First-principles data

- Mo [Im-3m], Ta-N pair (Ta on Mo's site and interstitial N), 108-site supercell, 3.55 Å apart, sharing 2 host neighbours, N beside 6 Mo: PBEsol on rescaled r2SCAN geometries (remark: not checked against measurements) E_bind (> 0 attractive, < 0 repulsive) 0.039 eV
- Ir (iridium) [Fm3̄m], F-O pair (both atoms off-center substitutionals on Ir sites), 108-atom supercell, d(F–O) = 2.28 Å, site separation 2.72 Å, no common host neighbours, F coordinated by 2 Ir, O by 3 Ir: RPBE on rescaled r2SCAN geometries (remark: the same calculation in r2SCAN missed its lab check on indium's pairs in Cu and Ag; may include binding to the vacancies beside the guests; the interaction reaches far, so further shells and periodic images may matter) E_bind (> 0 attractive, < 0 repulsive) 1.380 eV
- one Au atom on a free-standing 1H-MoTe₂ monolayer with a top-bottom Te vacancy pair at the closest possible separation: RPBE on r2SCAN+rVV10 geometries (remark: the same calculation in r2SCAN+rVV10 missed its lab check; at its deepest site the atom has taken the place of one Mo, which it pushed off) E_ads at the most favorable site, referenced to the isolated atom, positive for binding 1.74 eV, energy of the most strongly bound site measured from the adatom state on the pristine sheet -1.10 eV
- one O atom on free-standing graphene with a four-atom hole (one C and its three neighbours) whose 6 rim atoms each carry one H: r2SCAN+rVV10 (remark: barely checked against measurements) adsorption energy E_ads at the most favourable site (referenced to the free atom, positive means bound) 4.58 eV, ΔE relative to ½ O₂, deepest site -1.78 eV, deepest-site energy with respect to the adsorbed atom on the undefected layer -2.79 eV
- Cu (copper) [Fm3̄m], pair of substitutional germanium (replacing copper) and interstitial oxygen atoms, pair at 1.87 Å in a cell of 108 lattice sites, no bridging host atoms, 5 Cu in the first shell of O: RPBE on rescaled r2SCAN geometries (remark: not checked against measurements) E_bind (> 0 attractive, < 0 repulsive) 0.014 eV
- Ru (ruthenium) [P6₃/mmc], pair of substitutional tungsten (replacing ruthenium) and interstitial carbon atoms, 96-atom host supercell: r²SCAN (remark: not checked against measurements) binding energy of the lowest-energy configuration found (positive = attractive) 0.144 eV
- one scandium atom on free-standing monolayer 1H-WSe₂ with a vacancy of one tungsten and all its six selenium neighbours: HSE06+rVV10 on r2SCAN+rVV10 geometries (remark: the same calculation in r2SCAN+rVV10 missed its lab check; the empty opening is metastable) E_ads at the most favorable site, referenced to the isolated atom, positive for binding 6.87 eV, penetration transition-state energy vs. free atom -6.59 eV, energy of the most strongly bound site measured from the adatom state on the pristine sheet -5.69 eV, saddle-point energy for permeation through the sheet, relative to an adatom on the pristine sheet -5.41 eV
- isolated Sc atom on defective free-standing ML 1T-HfSe₂ (one V_Se, upper Se sublayer): HSE06+rVV10 on r2SCAN+rVV10 geometries (remark: the same calculation in r2SCAN+rVV10 missed its lab check; a site away from the opening is lower) E_ads at the most favorable site, referenced to the isolated atom, positive for binding 3.72 eV, energy of the most strongly bound site measured from the adatom state on the pristine sheet -0.17 eV
- single Zr atom on freestanding 1T-PtSe₂ monolayer with two Se vacancies at nearest sites on opposite faces: HSE06+rVV10 on r2SCAN+rVV10 geometries (remark: the same calculation in r2SCAN+rVV10 missed its lab check; at its deepest site the atom has taken the place of one Pt, which it pushed off; a lower state that displaces an atom of the sheet isn't counted) E_ads at the most favorable site, referenced to the isolated atom, positive for binding 8.24 eV, energy of the most strongly bound site measured from the adatom state on the pristine sheet -4.65 eV
- single B atom on free-standing monolayer h-BN with a four-atom hole (one N and its three neighbours) whose 6 edge atoms are each terminated by one H: RPBE-D3(0) on r2SCAN+rVV10 geometries (remark: barely checked against measurements; a lower state that displaces an atom of the sheet isn't counted) adsorption energy E_ads at the most favourable site (referenced to the free atom, positive means bound) 2.41 eV, deepest-site energy with respect to the adsorbed atom on the undefected layer -1.84 eV
- one cadmium atom on free-standing monolayer 1H-MoTe₂ with oxygen in place of one tellurium of the upper face: r2SCAN+rVV10 (remark: this method missed its lab check) E_ads at the most favorable site, referenced to the isolated atom, positive for binding 0.62 eV, penetration transition-state energy vs. free atom 2.50 eV, lowest-energy-site energy with respect to bulk cadmium 0.71 eV, energy of the penetration transition state referenced to bulk Cd 3.83 eV, energy of the most strongly bound site measured from the adatom state on the pristine sheet -0.37 eV, saddle-point energy for permeation through the sheet, relative to an adatom on the pristine sheet 2.75 eV
- single Sr atom on suspended h-BN monolayer with a tetravacancy centred on one N whose 6 edge atoms are each terminated by one H: RPBE on r2SCAN+rVV10 geometries (remark: the same calculation in r2SCAN+rVV10 missed its lab check) E_ads at the most favorable site, referenced to the isolated atom, positive for binding -0.11 eV, penetration transition-state energy vs. free atom 2.09 eV, energy of the most strongly bound site measured from the adatom state on the pristine sheet -0.02 eV, saddle-point energy for permeation through the sheet, relative to an adatom on the pristine sheet 1.96 eV
- one Cl atom on free-standing monolayer 1H-MoS2 with O in place of one S of the upper face: r2SCAN+rVV10 (remark: barely checked against measurements) adsorption energy E_ads at the most favourable site (referenced to the free atom, positive means bound) 0.83 eV, ΔE relative to ½ Cl₂, deepest site 0.46 eV, deepest-site energy with respect to the adsorbed atom on the undefected layer 0.00 eV
- one F atom on free-standing monolayer h-BN, 21.8° tilt grain boundary (pentagons and heptagons, N–N bonds), relaxed defect asymmetric between its two sides, one designated the upper: rev-vdW-DF2 on r2SCAN+rVV10 geometries (remark: barely checked against measurements) adsorption energy E_ads at the most favourable site (referenced to the free atom, positive means bound) 3.39 eV, ΔE relative to ½ F₂, deepest site -2.22 eV, deepest-site energy with respect to the adsorbed atom on the undefected layer -1.31 eV
- NiSi [Pnma], C-N pair (C off-centre on a vacant Ni site and N off-centre on a vacant Ni site), MnP type structure, 96-site supercell, 3.17 Å apart, on lattice sites 3.34 Å apart, sharing 1 host neighbour, C beside 4 Si and 1 Ni, N beside 3 Si and 1 Ni: PBEsol on rescaled r2SCAN geometries (remark: not checked against measurements; may include binding to the vacancies beside the guests; the interaction reaches far, so further shells and periodic images may matter) E_bind (> 0 attractive, < 0 repulsive) -0.210 eV
- single Si atom interacting with a perfect free-standing graphene monolayer: RPBE-D3(0) on r2SCAN+rVV10 geometries (remark: barely checked against measurements) adsorption energy E_ads at the most favourable site (referenced to the free atom, positive means bound) 0.43 eV
- one Ga atom on a free-standing 1H-MoTe₂ monolayer with a top-bottom Te vacancy pair at the closest possible separation: HSE06+rVV10 on r2SCAN+rVV10 geometries (remark: the same calculation in r2SCAN+rVV10 missed its lab check; at its deepest site the atom has taken the place of one Mo, which it pushed off) E_ads at the most favorable site, referenced to the isolated atom, positive for binding 3.75 eV, energy of the most strongly bound site measured from the adatom state on the pristine sheet -2.10 eV
- one Cs atom on free-standing monolayer h-BN with a 21.8° tilt boundary of pentagons and heptagons, with N-N bonds: r2SCAN+rVV10 (remark: this method missed its lab check) E_ads at the most favorable site, referenced to the isolated atom, positive for binding 0.54 eV, penetration transition-state energy vs. free atom 9.26 eV, lowest-energy-site energy with respect to bulk cesium 0.24 eV, energy of the penetration transition state referenced to bulk Cs 10.04 eV, energy of the most strongly bound site measured from the adatom state on the pristine sheet -0.26 eV, saddle-point energy for permeation through the sheet, relative to an adatom on the pristine sheet 9.54 eV
- one Sr atom on free-standing monolayer 1H-MoS2 with two neighbouring empty S columns: r2SCAN+rVV10 (remark: this method missed its lab check; a lower state that displaces an atom of the sheet isn't counted) E_ads at the most favorable site, referenced to the isolated atom, positive for binding 4.63 eV, lowest-energy-site energy with respect to bulk strontium -2.65 eV, energy of the most strongly bound site measured from the adatom state on the pristine sheet -2.87 eV
- one Si atom on free-standing monolayer h-BN with a divacancy: HSE06-D3(BJ) on r2SCAN+rVV10 geometries (remark: barely checked against measurements) adsorption energy E_ads at the most favourable site (referenced to the free atom, positive means bound) 9.57 eV
- isolated Re atom on defective free-standing ML 1T-HfS₂ (one V_S, upper S sublayer): r2SCAN+rVV10 (remark: this method missed its lab check) E_ads at the most favorable site, referenced to the isolated atom, positive for binding 4.91 eV, penetration transition-state energy vs. free atom -2.82 eV, lowest-energy-site energy with respect to bulk rhenium 3.05 eV, energy of the penetration transition state referenced to bulk Re 5.14 eV, energy of the most strongly bound site measured from the adatom state on the pristine sheet -1.07 eV, saddle-point energy for permeation through the sheet, relative to an adatom on the pristine sheet 1.02 eV
- Al [Fm-3m], W-O pair (W on Al's site and interstitial O), 108-site supercell, 3.44 Å apart, sharing 2 host neighbours, O beside 4 Al: PBEsol on rescaled r2SCAN geometries (remark: not checked against measurements; may not be converged with the k-mesh) E_bind (> 0 attractive, < 0 repulsive) 0.005 eV
- single tantalum adatom on suspended monolayer PtSe₂ (1T polytype) without defects: HSE06+rVV10 on r2SCAN+rVV10 geometries (remark: the same calculation in r2SCAN+rVV10 missed its lab check; may not be converged; at its deepest site the atom has taken the place of one Pt, which it pushed off) E_ads at the most favorable site, referenced to the isolated atom, positive for binding 7.23 eV
- single Al atom on freestanding 1T-SnS₂ monolayer with two S vacancies at nearest sites on opposite faces: HSE06+rVV10 on r2SCAN+rVV10 geometries (remark: the same calculation in r2SCAN+rVV10 missed its lab check; a lower state that displaces an atom of the sheet isn't counted) E_ads at the most favorable site, referenced to the isolated atom, positive for binding 3.57 eV
- isolated O atom on free-standing pristine single-layer 1H-WSe₂: rev-vdW-DF2 on r2SCAN+rVV10 geometries (remark: barely checked against measurements; a lower site may be missing) adsorption energy E_ads at the most favourable site (referenced to the free atom, positive means bound) 3.51 eV, ΔE relative to ½ O₂, deepest site -0.45 eV
- one Pb atom on free-standing graphene with a divacancy whose 4 rim atoms are alternately substituted by N and O: r2SCAN+rVV10 (remark: this method missed its lab check) E_ads at the most favorable site, referenced to the isolated atom, positive for binding 2.26 eV, penetration transition-state energy vs. free atom 0.54 eV, lowest-energy-site energy with respect to bulk lead 0.84 eV, energy of the penetration transition state referenced to bulk Pb 3.64 eV, energy of the most strongly bound site measured from the adatom state on the pristine sheet -1.79 eV, saddle-point energy for permeation through the sheet, relative to an adatom on the pristine sheet 1.02 eV
- single Cd atom on free-standing graphene with a six-atom vacancy (one ring removed) whose 6 edge atoms are each terminated by one F: rev-vdW-DF2 on r2SCAN+rVV10 geometries (remark: the same calculation in r2SCAN+rVV10 missed its lab check; a lower state that displaces an atom of the sheet isn't counted; a site away from the opening is lower) E_ads at the most favorable site, referenced to the isolated atom, positive for binding 0.09 eV, energy of the most strongly bound site measured from the adatom state on the pristine sheet 0.05 eV
- single Nb atom on Se-deficient freestanding monolayer InSe, one Se atom removed from the top surface: RPBE on r2SCAN+rVV10 geometries (remark: the same calculation in r2SCAN+rVV10 missed its lab check) E_ads at the most favorable site, referenced to the isolated atom, positive for binding 3.57 eV, energy of the most strongly bound site measured from the adatom state on the pristine sheet -1.12 eV
- isolated Na atom on suspended defect-free single-layer 2H-WSe₂, strained 4% biaxially in tension: HSE06+rVV10 on r2SCAN+rVV10 geometries (remark: the same calculation in r2SCAN+rVV10 missed its lab check) E_ads at the most favorable site, referenced to the isolated atom, positive for binding 1.39 eV, penetration transition-state energy vs. free atom 2.39 eV
- Rh [Fm-3m], Al-N pair (Al on Rh's site and interstitial N), 108-site supercell: RPBE on rescaled r2SCAN geometries (remark: not checked against measurements) binding energy of the lowest-energy configuration found (positive = attractive) 0.121 eV
- isolated In atom on suspended defect-free single-layer 2H-WSe₂, strained 4% biaxially in tension: rev-vdW-DF2 on r2SCAN+rVV10 geometries (remark: the same calculation in r2SCAN+rVV10 missed its lab check) E_ads at the most favorable site, referenced to the isolated atom, positive for binding 1.25 eV, penetration transition-state energy vs. free atom 2.60 eV